Simulation summary

When a neutral gallium-on-aluminum antisite in orthorhombic Al2 Ga3 In1 P6 (C222, orthorhombic) (24-atom supercell, referenced to the pure elements) is calculated with r²SCAN, the ΔEf is 0.46 eV.
When a neutral sulfur-on-copper antisite in monoclinic Cu2 S4 Tl2 Zr1 (C2/m, monoclinic) (27-atom supercell, referenced to the pure elements) is calculated with LDA (remark: doubtful: it includes the strain energy of another functional's geometry), the ΔEf is 0.95 eV.
We ran GGA-PBEsol on a neutral native calcium interstitial in orthorhombic Bi1 Ca2 Na3 O6 (Fddd, orthorhombic) (24-atom supercell, referenced to the pure elements) and found that its ΔEf is -2.05 eV.
We ran LDA on a neutral antimony vacancy in rhombohedral Ag1 K2 Rb3 Sb2 (R-3m, rhombohedral) (32-atom supercell, referenced to the pure elements) (remark: doubtful) and found that its ΔEf is 3.04 eV.
When a neutral selenium-on-antimony antisite (site 1 of 2) in orthorhombic Sb4 Sc5 Se1 (Immm, orthorhombic) (30-atom supercell, referenced to the pure elements) is calculated with HSE (remark: doubtful: it includes the strain energy of another functional's geometry), the ΔEf is -1.05 eV.
We ran GGA-PBEsol on a neutral gallium-on-phosphorus antisite (site 4 of 4) in rhombohedral Al6 As3 Ga1 P4 (R3m, rhombohedral) (42-atom supercell, referenced to the pure elements) and found that its ΔEf is 3.44 eV.
When a neutral gallium-on-sulfur antisite in tetragonal Ga1 Hf1 S1 (P4/nmm, tetragonal) (24-atom supercell, referenced to the pure elements) is calculated with HSE (remark: doubtful: it includes the strain energy of another functional's geometry), the ΔEf is 2.93 eV.
We ran PET-MAD-S 1.6 (machine-learned potential) on a neutral palladium vacancy in cubic Hf2 Mo1 Pd1 (Fm-3m, cubic) (32-atom supercell, referenced to the pure elements) and found that its ΔEf is 3.02 eV.
We ran r²SCAN-L on a neutral Mg vacancy in Mg2WPd9 (P4/mmm) (48-atom cell, from the pure elements) (remark: doubtful: it includes the strain energy of another functional's geometry) and found that its ΔEf is 2.99 eV.
We ran N12 on a neutral P vacancy (site 1 of 2) in B3P2As (P3m1) (24-atom cell, from the pure elements) (remark: doubtful: the cell, or its vacuum, may be too small for this result) and found that its ΔEf is 4.84 eV.
When neutral helium at an interstitial site in monoclinic Bi2 O2 Sr2 Te3 (C2/m, monoclinic) (27-atom supercell, referenced to the pure elements) is calculated with r²SCAN, the ΔEf is 0.68 eV.
We ran rVV10 on a neutral selenium vacancy (site 3 of 3) in orthorhombic Mo2 S1 Se3 (Pmm2, orthorhombic) (48-atom supercell, referenced to the pure elements) and found that its ΔEf is 2.50 eV.
We ran HSE on a neutral Ba vacancy (site 1 of 2) in Ba6PtAu2Zn (R3) (30-atom cell, from the pure elements) (remark: doubtful: it includes the strain energy of another functional's geometry) and found that its ΔEf is 1.23 eV.
When a neutral oxygen vacancy (5-fold site) in tetragonal Ba2 Ca1 Cu2 O6 Zn1 (P4/mmm, tetragonal) (48-atom supercell, referenced to the pure elements) is calculated with GGA-PBEsol, the ΔEf is 3.51 eV.
When a neutral phosphorus-on-boron antisite in hexagonal B1 Ca3 O3 P1 (P6_3/mmc, hexagonal) (48-atom supercell, referenced to the pure elements) is calculated with r²SCAN, the ΔEf is 2.01 eV.
We ran LDA on a neutral lanthanum vacancy (14-fold site) in trigonal Co1 La6 Te2 (P31m, trigonal) (27-atom supercell, referenced to the pure elements) (remark: doubtful: it includes the strain energy of another functional's geometry) and found that its ΔEf is 1.99 eV.